Simulation summary

According to PET-OMat-S (machine-learned potential), W3MoGeSi7 in Pm, No. 6 has a softest optical mode frequency at q = 0 (negative if unstable) of 133.0 cm-1.
At the DFT (PBE) level, sinoite (Si2N2O) (+2% strain applied along the [100] axis) shows a softest optical mode frequency at q = 0 (negative if unstable) of 183.8 cm-1.
According to PET-OMat-S (machine-learned potential), BaAl4 in I4/mmm (at 6 GPa) has a softest optical mode frequency at q = 0 (negative if unstable) of 93.59 cm-1.
According to DFT (r2SCAN), Cd5HgS3Se3 in P3m1, No. 156 has a softest optical mode frequency at q = 0 (negative if unstable) of 18.08 cm-1.
According to PBE+D3(BJ), BiF5 in I4/m, No. 87 has a softest optical mode frequency at q = 0 (negative if unstable) of 88.39 cm-1, a mean clamped-ion dielectric constant of 2.580, an orientationally averaged refractive index in the long-wavelength limit of 1.606 and a Δn (ne − no) of 0.060.
At the PET-MAD-S 1.6+D3(BJ) (machine-learned potential) level, GaAlAsSb in R3m (-2% biaxial strain in the (0001) plane) shows a softest optical mode frequency at q = 0 (negative if unstable) of 58.27 cm-1.
At the PET-OMat-S (machine-learned potential) level, PbCdSSe in R3m shows a softest optical mode frequency at q = 0 (negative if unstable) of 25.62 cm-1.
According to PET-OMat-S (machine-learned potential), Ni2Au2CdGe in P-6m2 has a softest optical mode frequency at q = 0 (negative if unstable) of -75.48 cm-1.
At the PET-OMAD-S (machine-learned potential) level, BaSrTi2O6 in P4/mmm, No. 123 (+0.75% strain applied along the [001] axis) shows a softest optical mode frequency at q = 0 (negative if unstable) of -173.3 cm-1.
According to GFN1-xTB (tight binding), hexagonal-diamond Ge has a softest optical mode frequency at q = 0 (negative if unstable) of 48.33 cm-1.
According to SevenNet-l3i5+D3(BJ) (machine-learned potential), Cd3HgSe2Te2 in P3m1 has a softest optical mode frequency at q = 0 (negative if unstable) of 16.33 cm-1.
According to GFN1-xTB (tight binding), ordered Ga0.75Al0.25As in P3m1, No. 156 has a softest optical mode frequency at q = 0 (negative if unstable) of 39.82 cm-1.